Simulation summary

## ordered In0.5Ga0.5BN2 in I-42m
PET-OMAD-S (machine-learned potential) results
incompressibility: 232 GPa

## GePb5C2 in R3m
PET-MAD-S 1.6 (machine-learned potential) results
incompressibility: 39 GPa

## intermetallic Y2CuGa in Fm-3m
PET-OMAD-S (machine-learned potential) results
incompressibility: 66 GPa

## Sc2MnAgC (scandium manganese silver carbide) in P4/mmm
MACE-MPA-0 (machine-learned potential) results
incompressibility: 74 GPa

## AlBiCu2OSe3 in P1
SevenNet-0 (machine-learned potential) results
incompressibility: 51 GPa

## Hg4SeTe3 in I-42m
Stillinger-Weber (force field) results
incompressibility: 44 GPa

## GaBP2 in R3m
DFT-PBEsol results
incompressibility: 111 GPa

## Ag2LiSb in P63/mmc
PET-OMat-S (machine-learned potential) results
incompressibility: 50 GPa

## Lu2Sc3AgSe8 (lutetium scandium silver selenide) in R3m
MACE-MPA-0 (machine-learned potential) results
incompressibility: 53 GPa

## intermetallic NiAl4Sn in P4/mmm
DFT-HSE06 results
incompressibility: 86 GPa

## Ga2NAs in R3m
DFT-r2SCAN results
incompressibility: 101 GPa

## Sr2LiNTe in P4/mmm
DFT-PBEsol results
incompressibility: 50 GPa

## TlClBr2 in P1
PET-MAD-S 1.6+D3(BJ) (machine-learned potential) results
incompressibility: 13 GPa

## Cs4Zn4AsP3 in Imm2
DFT-PBEsol results
incompressibility: 37 GPa

## Ga3AlP2Bi2 in P3m1
DFT-PBEsol results
incompressibility: 56 GPa

## InAlO3 in P21/m
DFT (LDA) results
incompressibility: 151 GPa

## intermetallic PtAg5 in P-62m
EAM (force field) results
incompressibility: 121 GPa

## ordered KLiTe0.25Se0.75 in Pm
PET-OMAD-S (machine-learned potential) results
incompressibility: 23 GPa

## intermetallic LaHfIr2 in P4/mmm
DFT-PBEsol results
incompressibility: 154 GPa

## ordered LiMg0.5Zn0.5Sb in P-4m2
DFT-PBEsol results
incompressibility: 43 GPa

## Y2MgSiO6 in R-3
SevenNet-l3i5+D3(BJ) (machine-learned potential) results
incompressibility: 170 GPa

## intermetallic RuCu2Al3 in P4/mmm
DFT-HSE06 results
incompressibility: 148 GPa

## Mg2CdZn3O6 (magnesium cadmium zinc oxide) in P3m1
MACE-MPA-0 (machine-learned potential) results
incompressibility: 157 GPa

## CaCd2Sb2 (calcium cadmium antimonide) in P-3m1
DFT-PBEsol results
incompressibility: 45 GPa